| compound | space group | system | functional | frequency of the softest zone-centre optic mode with a machine-learning interatomic potential (negative when imaginary) [cm⁻¹] | ω<sub>max</sub>(Γ) (MLIP, no LO-TO splitting) [cm⁻¹] | MLIP-predicted frequency of the softest cell-doubling mode (negative for an unstable mode) [cm⁻¹] | frequency of the most unstable phonon mode with a machine-learned interatomic potential (negative, or 0 if all modes are stable) [cm⁻¹] | upper limit of the phonon spectrum predicted by an ML potential [cm⁻¹] | average vibrational frequency calculated with a machine-learned force field [cm⁻¹] |
|---|---|---|---|---|---|---|---|---|---|
| SbBO3 | P21/c | - | a learned potential, harmonic, on a structure that the potential relaxed and DFT didn't | 45 | 1406 | 25 | 0 | 1494 | 516 |
| SnLaH | Cmcm, orthorhombic | element: Sn | a learned potential, harmonic, on a structure that the potential relaxed and DFT didn't | 62 | 857 | 44 | 0 | 893 | 336 |